DFT results

[HSE06 on r2SCAN geometries] a-InGaZnO (In:Ga:Zn = 3:1:1), In atom (bonded to 5 O at 2.08 to 2.23 Å), defect-free quenched configuration #4 (remark: such values missed their lab check, which had only other elements; a learned potential made the glass): ¹¹⁵In quadrupole coupling C_Q (eQV_zz/h) = 235 MHz
[r2SCAN+rVV10//rev-vdW-DF2] CH2NH2* → CH2* + NH2* over Ni-terminated δ-Ni2Si (100) (b < a < c) (remark: not checked against measurements): reaction energy E_rxn, non-interacting separate adsorbates = -0.34 eV
[r2SCAN ΔSCF on r2SCAN+rVV10 geometries] bare monoclinic HfO2(-111), C atom (bonded to 3 F and C; one of 2 alike) of intact adsorbed hexafluoroacetylacetone (enol), coverage 0.76 per nm² (remark: not checked against measurements; at best metastable, as a reacted form is lower): C 1s core-level shift (CLS) referenced to C in gas-phase hfacH bound to 3 F and C with bond lengths to heavy atoms of 1.34, 1.34, 1.34 and 1.52 Å = -1.50 eV, initial-state part of the C 1s shift (relative to C bonded to 3 F and C in gaseous Hhfac, 1.34, 1.34, 1.34 and 1.52 Å from its heavy neighbours) = -0.29 eV, final-state (screening) part of the C 1s shift (relative to C bonded to 3 F and C in gaseous Hhfac, 1.34, 1.34, 1.34 and 1.52 Å from its heavy neighbours) = -1.21 eV
[DLPNO-CCSD(T)/CBS//B3LYP-D4 plus ωB97M-V/SMD solvation] Si nitride Si-N scission by HF (SiF3-NH2 cluster, aqueous phase), 3 additional explicit water molecules, 1 M etchant, associative mechanism (remark: this method missed its lab check; in ωB97M-V/SMD it lies below a neighboring minimum, so is no barrier from that side): TS2 free energy referenced to the free reactants (H-transfer step, T = 25 °C) = -6.5 kJ mol⁻¹
[RPBE//rev-vdW-DF2] an adlayer of atomic C on Ir(111), 1.03 nm² cell (remark: a forced packing, past saturation): integral formation energy per adsorbate at 15.5 nm⁻², CH4(g)/H2(g) references = 3.56 eV
[r²SCAN] MgO, native oxygen interstitial, charge state -2: Bader atomic charge at a single O site (distance to defect centre: 0.0 Å) = -1.54 e, Mg Bader charge (mean of 4 atoms, 1.8 Å from defect centre) = 1.66 e, O Bader charge (mean of 4 atoms, 2.3 Å from defect centre) = -1.63 e, O Bader charge (mean of 7 atoms, 3.5 Å from defect centre) = -1.67 e
[r²SCAN] low-density amorphous InGaZnO4 (5.53 g/cm³), O atom (bonded to 1 In, 1 Ga and 1 Zn; 3.92 Å from the defect) at interstitial H (charge -1; as a hydroxyl; nearest metals Ga at 2.4 Å, Zn at 2.5 Å, Ga at 2.7 Å, In at 2.9 Å and Zn at 3.0 Å) (remark: not checked against measurements; a learned potential made the glass; metals trap two of the electrons, and in HSE06 such forms are almost never as stable as charge +1; includes a lasting rearrangement of the glass; without the cell's charged background, about 0.2 eV higher per unit of positive charge; with the core hole its sign may differ): initial-state contribution to the O 1s binding energy shift from the average over O atoms in the defect-free film = -0.41 eV, initial-state O 1s core-level binding energy shift relative to the same atom in the defect-free structure = -0.12 eV
[r2SCAN+rVV10] α-cristobalite SiO2(101) with a single-silanol surface concentration of 4.9 × 10¹⁴ cm⁻², reaction O-H* + SiH2I2 → O-SiHI2* + H2 (first ligand exchange), computational cell spanning 1.63 nm^2: new Si-O bond length in the product = 1.61 Å
[r2SCAN+rVV10] fluorinated β-Ga2O3(010) with 11.6×10¹⁴ F/cm², reaction Ga* + NH3(g) → Ga(NH3)* at a top Ga atom (originally bonded to 3 F and 2 O), in-plane supercell area: 1.37 nm2 (remark: not checked against measurements; the surface is metastable, as it has a lower form): ΔE of ligand uptake = -2.20 eV
[DD-PBE0 on HSE06 geometries] GaN, manganese-on-gallium substitution, charge -1, spin 5/2, about C3v symmetry, nucleus: Ga with 4 N at 1.90 to 1.96 Å, 3.19 Å from the atom with the most spin, mean of 6 alike: CQ(⁶⁹Ga) = -12.8 MHz, integrated spin magnetization in the atom's Voronoi volume = 0.011 electrons
[transition-state theory on r2SCAN+rVV10] amorphous Al2O3 surface with an OH density of 7.2 nm⁻², reaction WOCl4 → WOCl3* + Cl* (with one of the surface's O pulled off it and onto the W in the product's settled form), 1.11 nm² supercell, gas pressure 10 Pa (remark: this method missed its lab check on sticking probabilities; a higher saddle may lie on the way; includes a surface proton's move; one patch of a glass that a learned potential made; other bonds change too; the slab has a lower form; with estimated vibrations): base-10 logarithm of the Arrhenius A factor for reaction from the adsorbed precursor state in s⁻¹ at 250 °C = 12.3, log10 of the forward rate constant from the adsorbed state (s⁻¹) at 250 °C = 6.4
[r2SCAN on r2SCAN+rVV10 geometries] amorphous SiBCN with 8% H (modelled as Si28B24N54C8H10), one triplet O2 molecule, at one cell's lowest site, centred 3 Å from the nearest atom of the undisturbed glass, closest contact O to H 2.94 Å (remark: not checked against measurements; the glass is a bond-switching model; bonds of the glass change; the search can miss sites where the gas takes an electron or reacts; counted from a lower form of the glass): incorporation energy relative to the isolated gas species (negative if bound) = -0.09 eV